Relaxed structures from a DFT study of Si3H8 adsorbed on Ni/Si-terminated NiSi(111) precovered with 0.6 iPr-dad per nm²

They can include metastable forms and reference structures, such as a clean host or a free molecule. Learned potentials proposed many of the starting structures, and made any amorphous part.

A slab (C8H24N2Ni56Si67), relaxed in rev-vdW-DF2 with the first 68 atoms held:
157
Lattice="12.7812 0 0 -2.3901 12.0786 0 0 0 30" pbc="T T F"
Si 12.391 1.375 6
Si 5.402 4.395 6
Si 11.195 7.415 6
Si 4.207 10.434 6
Ni 7.761 0.351 6.214
Ni 0.773 3.371 6.214
Ni 6.566 6.391 6.214
Ni -0.422 9.41 6.214
Si 2.795 2.331 6.349
Si 8.588 5.351 6.349
Si 1.6 8.37 6.349
Si 7.393 11.39 6.349
Si 8.068 2.721 6.425
Si 1.08 5.741 6.425
Si 6.873 8.76 6.425
Si -0.115 11.78 6.425
Ni 10.09 1.681 6.56
Ni 3.102 4.701 6.56
Ni 8.895 7.721 6.56
Ni 1.907 10.74 6.56
Si 5.46 0.657 6.774
Si 11.253 3.677 6.774
Si 4.265 6.697 6.774
Si 10.058 9.716 6.774
Ni 4.741 2.824 7.511
Ni 10.534 5.844 7.511
Ni 3.546 8.863 7.511
Ni 9.339 11.883 7.511
Ni 1.213 1.257 7.78
Ni 7.007 4.277 7.78
Ni 0.018 7.296 7.78
Ni 5.811 10.316 7.78
Si 7.483 0.404 8.517
Si 0.494 3.424 8.517
Si 6.288 6.443 8.517
Si -0.701 9.463 8.517
Ni 8.646 2.4 8.731
Ni 1.658 5.42 8.731
Ni 7.451 8.439 8.731
Ni 0.463 11.459 8.731
Si 10.668 1.36 8.866
Si 3.16 1.75 8.942
Si 3.68 4.379 8.866
Si 8.953 4.77 8.942
Si 9.473 7.399 8.866
Si 1.965 7.789 8.942
Si 2.485 10.419 8.866
Si 7.758 10.809 8.942
Ni 5.182 0.71 9.077
Ni 10.975 3.73 9.077
Ni 3.987 6.749 9.077
Ni 9.78 9.769 9.077
Si 6.345 2.706 9.291
Si -0.643 5.725 9.291
Si 5.15 8.745 9.291
Si -1.838 11.765 9.291
Ni -0.167 1.853 10.028
Ni 5.627 4.873 10.028
Ni -1.362 7.892 10.028
Ni 4.432 10.912 10.028
Ni 9.087 0.286 10.296
Ni 2.099 3.305 10.296
Ni 7.892 6.325 10.296
Ni 0.903 9.345 10.296
Si 8.368 2.453 11.033
Si 1.38 5.472 11.033
Si 7.173 8.492 11.033
Si 0.185 11.512 11.033
Ni 3.73 1.422 11.236
Ni 2.546 7.46 11.216
Ni 8.324 10.479 11.228
Ni 9.524 4.47 11.257
Si 5.737 0.349 11.417
Si 11.532 3.387 11.412
Si 4.034 3.789 11.443
Si 4.549 6.414 11.411
Si 10.345 9.431 11.407
Si 11.016 0.772 11.492
Si 9.837 6.831 11.454
Si 2.846 9.808 11.488
Ni 6.059 2.725 11.578
Ni -0.929 5.77 11.583
Ni 4.876 8.771 11.576
Ni -2.132 11.801 11.572
Si 7.244 4.72 11.734
Si 1.438 1.722 11.794
Si 0.266 7.762 11.788
Si 6.04 10.795 11.779
Ni 7.676 0.887 12.535
Ni 0.689 3.901 12.533
Ni -0.493 9.945 12.541
Ni 6.425 6.944 12.682
Ni 2.953 5.306 12.846
Ni 8.736 8.373 12.843
Ni 1.754 11.348 12.85
Ni 9.943 2.338 12.856
Si 3.383 1.309 13.634
Si 2.25 7.381 13.611
Si 7.991 10.439 13.625
Ni 11.5 0.462 13.725
Ni 4.497 3.405 13.658
Si 9.248 4.388 13.673
Ni 10.298 6.486 13.675
Ni 3.374 9.485 13.726
Ni 6.893 4.484 13.896
Si -1.741 11.398 13.94
Ni 1.04 1.597 13.989
Si 6.374 2.243 13.981
Si 11.897 2.844 14.028
Si -0.535 5.367 13.951
Si 4.93 5.665 13.98
Ni -0.142 7.64 13.969
Si 5.446 8.556 14.026
Si 10.703 8.873 13.964
Ni 5.661 10.774 13.97
Si 3.683 11.869 14.029
Si 2.29 3.503 14.224
Si 8.076 6.527 14.206
Si 1.128 9.529 14.238
Si 9.288 0.571 14.252
N 4.977 6.302 15.61
C 5.489 7.631 15.856
N 7.897 7.131 15.969
H 9.968 7.075 16.033
H 4.001 4.63 16.301
H 2.359 6.513 16.391
C 6.827 7.754 16.409
H 4.789 8.246 16.445
C 4.314 5.602 16.729
C 9.157 7.182 16.776
H 9.249 9.361 16.845
H 9.085 5.031 17.106
C 3.055 6.32 17.222
H 6.967 8.476 17.223
H 6.154 4.729 17.492
C 9.373 8.496 17.515
C 9.198 5.959 17.689
H 3.29 7.28 17.708
C 5.298 5.313 17.862
H 10.405 8.512 17.895
H 2.536 5.692 17.961
H 10.164 5.922 18.212
H 5.677 6.248 18.307
H 8.394 5.998 18.441
H 8.704 8.615 18.382
H 4.8 4.744 18.662
H 5.075 8.413 19.509
H 6.788 10.122 19.514
Si 5.912 9.285 20.389
H 8.198 7.188 21.035
H 5.009 10.187 21.163
Si 7.237 8.006 21.842
H 9.301 10.319 22.522
H 6.369 7.063 22.615
Si 8.427 9.398 23.308
H 7.473 10.218 24.112
H 9.281 8.604 24.24
